* TiSi2C3 (P3m1), at 10 GPa: PET-MAD-S 1.6 (machine-learned potential) atomic volume 10.4 Å³ per atom
* Ga5BAs6 (P3m1), -1.5% biaxial strain in the (10-10) plane: SevenNet-l3i5 (machine-learned potential) atomic volume 21.7 Å³ per atom
* Zr3Si3N8 (R-3m, #166): PBEsol CBM effective mass 0.50 m_0
* RbLiS2 (P3m1, #156): PBE (remark: doubtful: it includes the strain energy of another functional's geometry) E_form -0.73 eV per atom
* W3NbSe2Te6 (Pm, #6): r2SCAN+D3(BJ) average Nb-site bond length (8 nearest neighbors) 2.794 Å
* ScInAl2N4 (P3m1, #156), -1.5% isotropic strain within the (11-20) plane: PBE atomic volume 12.7 Å³ per atom
* rhombohedral elemental antimony, +2.4% isotropic strain within the (0001) plane: PBEsol strain along the (0001) plane normal -2.511 %
* Mg2Zn2S3Se (P3m1), +2.4% biaxial strain in the (10-10) plane: PBEsol atomic volume 22.1 Å³ per atom